Relaxed structures from a DFT study of CH2CHC adsorbed on Al/Cu-terminated η2-CuAl(001) (axes b < c < a)

They can include metastable forms and reference structures, such as a clean host or a free molecule. Learned potentials proposed many of the starting structures, and made any amorphous part.

A slab (Al60C3Cu55H3), relaxed in rev-vdW-DF2 with the first 80 atoms held:
121
Lattice="11.861 0 0 -5.7262 10.3872 0 0 0 30" pbc="T T F"
Al 3.222 1.439 6
Cu 5.719 1.651 6.026
Al -0.295 3.516 6
Cu 2.202 3.728 6.026
Al 8.048 5.594 6
Cu -1.315 5.806 6.026
Al 4.531 7.671 6
Cu 7.028 7.883 6.026
Al 1.013 9.749 6
Cu 3.511 9.961 6.026
Al 8.217 1.863 6.053
Al 4.699 3.94 6.053
Al 1.182 6.018 6.053
Al -2.335 8.095 6.053
Al 6.008 10.173 6.053
Cu 1.074 1.818 7.314
Cu 9.417 3.895 7.314
Cu 5.9 5.973 7.314
Cu 2.382 8.05 7.314
Cu -1.135 10.128 7.314
Cu 10.333 1.429 7.399
Cu 6.815 3.507 7.399
Cu 3.298 5.584 7.399
Cu -0.219 7.662 7.399
Cu -3.737 9.739 7.399
Al 5.745 1.694 8.638
Al 2.228 3.772 8.638
Al -1.29 5.849 8.638
Al 7.054 7.926 8.638
Al 3.536 10.004 8.638
Al 2.954 0.985 8.86
Al -0.563 3.063 8.86
Al 7.78 5.14 8.86
Al 4.263 7.217 8.86
Al 0.745 9.295 8.86
Al 0.163 0.276 9.083
Al 8.507 2.353 9.083
Al 4.989 4.431 9.083
Al 1.472 6.508 9.083
Al -2.046 8.586 9.083
Cu 7.436 0.541 10.321
Cu 3.919 2.618 10.321
Cu 0.401 4.696 10.321
Cu -3.116 6.773 10.321
Cu 5.227 8.851 10.321
Cu 4.834 0.152 10.406
Cu 1.317 2.229 10.406
Cu -2.201 4.307 10.406
Cu 6.143 6.384 10.406
Cu 2.625 8.462 10.406
Al 9.552 0.107 11.668
Cu 0.189 0.319 11.694
Al 2.686 0.531 11.72
Al 6.035 2.185 11.668
Cu 8.532 2.397 11.694
Al -0.832 2.608 11.72
Al 2.517 4.262 11.668
Cu 5.015 4.474 11.694
Al 7.512 4.686 11.72
Al -1 6.34 11.668
Cu 1.497 6.551 11.694
Al 3.995 6.763 11.72
Al -4.518 8.417 11.668
Cu -2.02 8.629 11.694
Al 0.477 8.841 11.72
Cu 7.404 0.486 12.982
Cu 3.886 2.564 12.982
Cu 0.369 4.641 12.982
Cu -3.148 6.718 12.982
Cu 5.195 8.796 12.982
Cu 4.802 0.097 13.067
Cu 1.284 2.175 13.067
Cu -2.233 4.252 13.067
Cu 6.111 6.33 13.067
Cu 2.593 8.407 13.067
Al 0.214 0.362 14.305
Al 8.557 2.44 14.305
Al 5.04 4.517 14.305
Al 1.523 6.595 14.305
Al -1.995 8.672 14.305
Al 5.781 1.773 14.53
Al 2.283 3.824 14.516
Al -1.276 5.922 14.513
Al 7.113 7.997 14.52
Al 3.547 10.012 14.598
Al 2.981 1.029 14.749
Al -0.536 3.109 14.737
Al 7.806 5.183 14.751
Al 4.315 7.261 14.777
Al 0.76 9.348 14.768
Cu 10.259 1.315 16.031
Cu 3.187 5.455 16.04
Cu -0.31 7.511 16.03
Cu 6.711 3.385 16.087
Cu 0.595 5.042 16.081
Cu 5.481 9.307 16.127
Cu -3.803 9.6 16.08
Cu 7.714 0.958 16.152
Cu 4.186 3.059 16.201
Cu -2.88 7.22 16.196
Al 0.595 0.985 17.127
Al 8.896 3.071 17.137
Al 5.338 5.222 17.13
Al -1.576 9.275 17.141
Cu 3.083 1.124 17.258
Al 5.576 1.265 17.316
Cu -0.497 3.197 17.273
Al 2.004 3.388 17.308
Cu 7.811 5.327 17.259
Al -1.543 5.471 17.307
Cu 4.169 7.532 17.288
Al 6.743 7.582 17.311
Cu 0.957 9.363 17.27
Al 1.61 6.789 17.391
Al 3.545 10.003 17.643
C 2.504 8.185 18.349
C 2.397 9.035 19.447
C 3.44 10.058 19.659
H 4.396 9.63 20.001
H 1.499 9.021 20.087
H 8.881 0.531 20.275

A slab (Al60C3Cu55H3), relaxed in rev-vdW-DF2 with the first 80 atoms held:
121
Lattice="11.861 0 0 -5.7262 10.3872 0 0 0 30" pbc="T T F"
Al 3.222 1.439 6
Cu 5.719 1.651 6.026
Al -0.295 3.516 6
Cu 2.202 3.728 6.026
Al 8.048 5.594 6
Cu -1.315 5.806 6.026
Al 4.531 7.671 6
Cu 7.028 7.883 6.026
Al 1.013 9.749 6
Cu 3.511 9.961 6.026
Al 8.217 1.863 6.053
Al 4.699 3.94 6.053
Al 1.182 6.018 6.053
Al -2.335 8.095 6.053
Al 6.008 10.173 6.053
Cu 1.074 1.818 7.314
Cu 9.417 3.895 7.314
Cu 5.9 5.973 7.314
Cu 2.382 8.05 7.314
Cu -1.135 10.128 7.314
Cu 10.333 1.429 7.399
Cu 6.815 3.507 7.399
Cu 3.298 5.584 7.399
Cu -0.219 7.662 7.399
Cu -3.737 9.739 7.399
Al 5.745 1.694 8.638
Al 2.228 3.772 8.638
Al -1.29 5.849 8.638
Al 7.054 7.926 8.638
Al 3.536 10.004 8.638
Al 2.954 0.985 8.86
Al -0.563 3.063 8.86
Al 7.78 5.14 8.86
Al 4.263 7.217 8.86
Al 0.745 9.295 8.86
Al 0.163 0.276 9.083
Al 8.507 2.353 9.083
Al 4.989 4.431 9.083
Al 1.472 6.508 9.083
Al -2.046 8.586 9.083
Cu 7.436 0.541 10.321
Cu 3.919 2.618 10.321
Cu 0.401 4.696 10.321
Cu -3.116 6.773 10.321
Cu 5.227 8.851 10.321
Cu 4.834 0.152 10.406
Cu 1.317 2.229 10.406
Cu -2.201 4.307 10.406
Cu 6.143 6.384 10.406
Cu 2.625 8.462 10.406
Al 9.552 0.107 11.668
Cu 0.189 0.319 11.694
Al 2.686 0.531 11.72
Al 6.035 2.185 11.668
Cu 8.532 2.397 11.694
Al -0.832 2.608 11.72
Al 2.517 4.262 11.668
Cu 5.015 4.474 11.694
Al 7.512 4.686 11.72
Al -1 6.34 11.668
Cu 1.497 6.551 11.694
Al 3.995 6.763 11.72
Al -4.518 8.417 11.668
Cu -2.02 8.629 11.694
Al 0.477 8.841 11.72
Cu 7.404 0.486 12.982
Cu 3.886 2.564 12.982
Cu 0.369 4.641 12.982
Cu -3.148 6.718 12.982
Cu 5.195 8.796 12.982
Cu 4.802 0.097 13.067
Cu 1.284 2.175 13.067
Cu -2.233 4.252 13.067
Cu 6.111 6.33 13.067
Cu 2.593 8.407 13.067
Al 0.214 0.362 14.305
Al 8.557 2.44 14.305
Al 5.04 4.517 14.305
Al 1.523 6.595 14.305
Al -1.995 8.672 14.305
Al 5.787 1.746 14.527
Al 2.252 3.834 14.527
Al -1.226 5.913 14.519
Al 7.08 7.971 14.548
Al 3.561 10.09 14.519
Al 2.986 1.039 14.764
Al -0.541 3.109 14.751
Al 7.819 5.2 14.795
Al 4.298 7.28 14.796
Al 0.775 9.337 14.751
Cu 6.732 3.362 16.038
Cu 3.21 5.442 16.036
Cu 10.238 1.298 16.084
Cu -2.852 7.195 16.121
Cu -0.289 7.515 16.084
Cu 5.469 9.285 16.122
Cu -3.811 9.614 16.085
Cu 7.699 0.97 16.191
Cu 4.149 3.008 16.154
Cu 0.649 5.134 16.19
Al 0.569 0.999 17.135
Al -1.608 9.291 17.135
Al 8.887 3.089 17.154
Al 1.932 7.196 17.154
Cu 3.041 1.133 17.287
Al 5.531 1.309 17.325
Cu -0.503 3.232 17.259
Al 1.992 3.397 17.323
Al 5.269 4.907 17.255
Cu 7.793 5.332 17.338
Al -1.558 5.483 17.329
Cu 4.425 7.32 17.342
Al 6.948 7.746 17.347
Cu 0.865 9.43 17.259
Al 3.345 9.592 17.33
C 6.099 6.299 18.366
C 6.075 6.227 19.833
H 4.85 4.497 20.115
H 6.634 6.999 20.383
C 5.435 5.302 20.577
H 5.471 5.319 21.666

A slab (Al60C3Cu55H3), relaxed in rev-vdW-DF2 with the first 80 atoms held:
121
Lattice="11.861 0 0 -5.7262 10.3872 0 0 0 30" pbc="T T F"
Al 3.222 1.439 6
Cu 5.719 1.651 6.026
Al -0.295 3.516 6
Cu 2.202 3.728 6.026
Al 8.048 5.594 6
Cu -1.315 5.806 6.026
Al 4.531 7.671 6
Cu 7.028 7.883 6.026
Al 1.013 9.749 6
Cu 3.511 9.961 6.026
Al 8.217 1.863 6.053
Al 4.699 3.94 6.053
Al 1.182 6.018 6.053
Al -2.335 8.095 6.053
Al 6.008 10.173 6.053
Cu 1.074 1.818 7.314
Cu 9.417 3.895 7.314
Cu 5.9 5.973 7.314
Cu 2.382 8.05 7.314
Cu -1.135 10.128 7.314
Cu 10.333 1.429 7.399
Cu 6.815 3.507 7.399
Cu 3.298 5.584 7.399
Cu -0.219 7.662 7.399
Cu -3.737 9.739 7.399
Al 5.745 1.694 8.638
Al 2.228 3.772 8.638
Al -1.29 5.849 8.638
Al 7.054 7.926 8.638
Al 3.536 10.004 8.638
Al 2.954 0.985 8.86
Al -0.563 3.063 8.86
Al 7.78 5.14 8.86
Al 4.263 7.217 8.86
Al 0.745 9.295 8.86
Al 0.163 0.276 9.083
Al 8.507 2.353 9.083
Al 4.989 4.431 9.083
Al 1.472 6.508 9.083
Al -2.046 8.586 9.083
Cu 7.436 0.541 10.321
Cu 3.919 2.618 10.321
Cu 0.401 4.696 10.321
Cu -3.116 6.773 10.321
Cu 5.227 8.851 10.321
Cu 4.834 0.152 10.406
Cu 1.317 2.229 10.406
Cu -2.201 4.307 10.406
Cu 6.143 6.384 10.406
Cu 2.625 8.462 10.406
Al 9.552 0.107 11.668
Cu 0.189 0.319 11.694
Al 2.686 0.531 11.72
Al 6.035 2.185 11.668
Cu 8.532 2.397 11.694
Al -0.832 2.608 11.72
Al 2.517 4.262 11.668
Cu 5.015 4.474 11.694
Al 7.512 4.686 11.72
Al -1 6.34 11.668
Cu 1.497 6.551 11.694
Al 3.995 6.763 11.72
Al -4.518 8.417 11.668
Cu -2.02 8.629 11.694
Al 0.477 8.841 11.72
Cu 7.404 0.486 12.982
Cu 3.886 2.564 12.982
Cu 0.369 4.641 12.982
Cu -3.148 6.718 12.982
Cu 5.195 8.796 12.982
Cu 4.802 0.097 13.067
Cu 1.284 2.175 13.067
Cu -2.233 4.252 13.067
Cu 6.111 6.33 13.067
Cu 2.593 8.407 13.067
Al 0.214 0.362 14.305
Al 8.557 2.44 14.305
Al 5.04 4.517 14.305
Al 1.523 6.595 14.305
Al -1.995 8.672 14.305
Al 5.737 1.785 14.502
Al 2.264 3.842 14.537
Al -1.247 5.922 14.519
Al 7.111 7.997 14.515
Al 3.563 9.993 14.596
Al 2.961 1.027 14.741
Al -0.549 3.127 14.739
Al 4.332 7.23 14.75
Al 0.715 9.319 14.706
Al 7.813 5.178 14.753
Cu 7.608 0.9 15.909
Cu 10.297 1.292 15.98
Cu 6.741 3.339 16.073
Cu 3.209 5.463 16.084
Cu -0.288 7.506 16.074
Cu 5.485 9.286 16.122
Cu -3.805 9.581 16.077
Cu 4.167 3.06 16.178
Cu 0.666 5.129 16.193
Cu -2.851 7.163 16.175
Al 5.4 5.156 17.111
Al 1.921 7.279 17.138
Al -1.605 9.274 17.122
Cu 3.093 1.106 17.233
Cu -0.469 3.151 17.202
Al -1.577 5.317 17.238
Cu 0.869 9.464 17.219
Al 5.572 1.319 17.292
Al 1.95 3.277 17.262
Cu 7.855 5.227 17.274
Cu 4.343 7.451 17.261
Al 6.827 7.532 17.278
Al 0.598 0.774 17.519
Al 8.731 2.82 17.456
Al 3.357 9.908 17.531
C 9.593 1.296 18.394
C 10.712 1.467 19.229
C -0.112 0.48 19.446
H 5.688 9.822 19.471
H -0.979 2.452 19.701
H 0.626 0.711 20.222

A slab (Al60C3Cu55H3), relaxed in rev-vdW-DF2 with the first 80 atoms held:
121
Lattice="11.861 0 0 -5.7262 10.3872 0 0 0 30" pbc="T T F"
Al 3.222 1.439 6
Cu 5.719 1.651 6.026
Al -0.295 3.516 6
Cu 2.202 3.728 6.026
Al 8.048 5.594 6
Cu -1.315 5.806 6.026
Al 4.531 7.671 6
Cu 7.028 7.883 6.026
Al 1.013 9.749 6
Cu 3.511 9.961 6.026
Al 8.217 1.863 6.053
Al 4.699 3.94 6.053
Al 1.182 6.018 6.053
Al -2.335 8.095 6.053
Al 6.008 10.173 6.053
Cu 1.074 1.818 7.314
Cu 9.417 3.895 7.314
Cu 5.9 5.973 7.314
Cu 2.382 8.05 7.314
Cu -1.135 10.128 7.314
Cu 10.333 1.429 7.399
Cu 6.815 3.507 7.399
Cu 3.298 5.584 7.399
Cu -0.219 7.662 7.399
Cu -3.737 9.739 7.399
Al 5.745 1.694 8.638
Al 2.228 3.772 8.638
Al -1.29 5.849 8.638
Al 7.054 7.926 8.638
Al 3.536 10.004 8.638
Al 2.954 0.985 8.86
Al -0.563 3.063 8.86
Al 7.78 5.14 8.86
Al 4.263 7.217 8.86
Al 0.745 9.295 8.86
Al 0.163 0.276 9.083
Al 8.507 2.353 9.083
Al 4.989 4.431 9.083
Al 1.472 6.508 9.083
Al -2.046 8.586 9.083
Cu 7.436 0.541 10.321
Cu 3.919 2.618 10.321
Cu 0.401 4.696 10.321
Cu -3.116 6.773 10.321
Cu 5.227 8.851 10.321
Cu 4.834 0.152 10.406
Cu 1.317 2.229 10.406
Cu -2.201 4.307 10.406
Cu 6.143 6.384 10.406
Cu 2.625 8.462 10.406
Al 9.552 0.107 11.668
Cu 0.189 0.319 11.694
Al 2.686 0.531 11.72
Al 6.035 2.185 11.668
Cu 8.532 2.397 11.694
Al -0.832 2.608 11.72
Al 2.517 4.262 11.668
Cu 5.015 4.474 11.694
Al 7.512 4.686 11.72
Al -1 6.34 11.668
Cu 1.497 6.551 11.694
Al 3.995 6.763 11.72
Al -4.518 8.417 11.668
Cu -2.02 8.629 11.694
Al 0.477 8.841 11.72
Cu 7.404 0.486 12.982
Cu 3.886 2.564 12.982
Cu 0.369 4.641 12.982
Cu -3.148 6.718 12.982
Cu 5.195 8.796 12.982
Cu 4.802 0.097 13.067
Cu 1.284 2.175 13.067
Cu -2.233 4.252 13.067
Cu 6.111 6.33 13.067
Cu 2.593 8.407 13.067
Al 0.214 0.362 14.305
Al 8.557 2.44 14.305
Al 5.04 4.517 14.305
Al 1.523 6.595 14.305
Al -1.995 8.672 14.305
Al 5.804 1.756 14.51
Al 2.246 3.849 14.518
Al -1.255 5.932 14.522
Al 3.588 10.078 14.527
Al 7.036 7.905 14.603
Al 7.833 5.143 14.723
Al 4.242 7.274 14.726
Al 3.005 1.07 14.815
Al -0.54 3.107 14.754
Al 0.772 9.331 14.751
Cu -3.808 9.579 15.934
Cu 3.192 5.462 16.048
Cu 10.297 1.257 16.113
Cu 6.738 3.353 16.058
Cu 0.614 5.151 16.145
Cu -2.927 7.185 16.123
Cu -0.376 7.55 16.118
Cu 5.499 9.241 16.144
Cu 7.708 0.959 16.161
Cu 4.178 3.084 16.159
Al 8.946 3.042 17.118
Al 5.408 5.159 17.123
Al 1.849 7.236 17.11
Al 0.699 0.951 17.179
Cu 7.865 5.264 17.214
Cu 4.32 7.371 17.223
Al 5.548 1.335 17.296
Cu -0.435 3.183 17.269
Al 2 3.522 17.338
Al -1.545 5.461 17.3
Cu 0.763 9.469 17.265
Al 3.297 9.6 17.297
Cu 3.099 1.366 17.426
Al -1.727 9.278 17.351
Al 6.796 7.523 17.603
C -3.352 10.128 18.197
C -4.271 9.654 19.124
C -4.47 8.25 19.442
H -3.533 7.692 19.591
H -4.988 10.355 19.599
H 6.669 8.046 20.241

A slab (Al60C3Cu55H3), relaxed in rev-vdW-DF2 with the first 80 atoms held:
121
Lattice="11.861 0 0 -5.7262 10.3872 0 0 0 30" pbc="T T F"
Al 3.222 1.439 6
Cu 5.719 1.651 6.026
Al -0.295 3.516 6
Cu 2.202 3.728 6.026
Al 8.048 5.594 6
Cu -1.315 5.806 6.026
Al 4.531 7.671 6
Cu 7.028 7.883 6.026
Al 1.013 9.749 6
Cu 3.511 9.961 6.026
Al 8.217 1.863 6.053
Al 4.699 3.94 6.053
Al 1.182 6.018 6.053
Al -2.335 8.095 6.053
Al 6.008 10.173 6.053
Cu 1.074 1.818 7.314
Cu 9.417 3.895 7.314
Cu 5.9 5.973 7.314
Cu 2.382 8.05 7.314
Cu -1.135 10.128 7.314
Cu 10.333 1.429 7.399
Cu 6.815 3.507 7.399
Cu 3.298 5.584 7.399
Cu -0.219 7.662 7.399
Cu -3.737 9.739 7.399
Al 5.745 1.694 8.638
Al 2.228 3.772 8.638
Al -1.29 5.849 8.638
Al 7.054 7.926 8.638
Al 3.536 10.004 8.638
Al 2.954 0.985 8.86
Al -0.563 3.063 8.86
Al 7.78 5.14 8.86
Al 4.263 7.217 8.86
Al 0.745 9.295 8.86
Al 0.163 0.276 9.083
Al 8.507 2.353 9.083
Al 4.989 4.431 9.083
Al 1.472 6.508 9.083
Al -2.046 8.586 9.083
Cu 7.436 0.541 10.321
Cu 3.919 2.618 10.321
Cu 0.401 4.696 10.321
Cu -3.116 6.773 10.321
Cu 5.227 8.851 10.321
Cu 4.834 0.152 10.406
Cu 1.317 2.229 10.406
Cu -2.201 4.307 10.406
Cu 6.143 6.384 10.406
Cu 2.625 8.462 10.406
Al 9.552 0.107 11.668
Cu 0.189 0.319 11.694
Al 2.686 0.531 11.72
Al 6.035 2.185 11.668
Cu 8.532 2.397 11.694
Al -0.832 2.608 11.72
Al 2.517 4.262 11.668
Cu 5.015 4.474 11.694
Al 7.512 4.686 11.72
Al -1 6.34 11.668
Cu 1.497 6.551 11.694
Al 3.995 6.763 11.72
Al -4.518 8.417 11.668
Cu -2.02 8.629 11.694
Al 0.477 8.841 11.72
Cu 7.404 0.486 12.982
Cu 3.886 2.564 12.982
Cu 0.369 4.641 12.982
Cu -3.148 6.718 12.982
Cu 5.195 8.796 12.982
Cu 4.802 0.097 13.067
Cu 1.284 2.175 13.067
Cu -2.233 4.252 13.067
Cu 6.111 6.33 13.067
Cu 2.593 8.407 13.067
Al 0.214 0.362 14.305
Al 8.557 2.44 14.305
Al 5.04 4.517 14.305
Al 1.523 6.595 14.305
Al -1.995 8.672 14.305
Al 2.261 3.86 14.515
Al -1.242 5.929 14.547
Al 7.106 7.998 14.52
Al 5.736 1.719 14.583
Al 3.563 9.998 14.595
Al 2.927 1.045 14.735
Al -0.534 3.123 14.749
Al 4.325 7.222 14.73
Al 0.762 9.326 14.749
Al 7.822 5.202 14.754
Cu 7.69 0.93 16.008
Cu 10.245 1.301 15.99
Cu 6.75 3.373 15.994
Cu 4.138 3.071 16.144
Cu 3.193 5.455 16.075
Cu -0.276 7.551 16.105
Cu 5.5 9.261 16.143
Cu -3.798 9.585 16.071
Cu 0.638 5.142 16.214
Cu -2.842 7.191 16.212
Al 0.542 0.954 17.116
Al 5.407 5.104 17.117
Al 1.947 7.313 17.128
Al -1.568 9.364 17.121
Cu 4.382 7.355 17.225
Cu 3.006 1.143 17.251
Cu -0.544 3.172 17.262
Al 1.955 3.369 17.293
Cu 7.871 5.202 17.272
Al -1.563 5.388 17.302
Al 6.831 7.504 17.294
Cu 0.935 9.533 17.312
Al 5.4 1.514 17.511
Al 8.767 2.781 17.465
Al 3.514 9.697 17.613
C 7.092 0.95 18.21
C 8.139 1.327 19.078
C 9.25 0.336 19.335
H 10.206 0.796 19.633
H 7.895 2.061 19.87
H 3.218 10.031 20.144
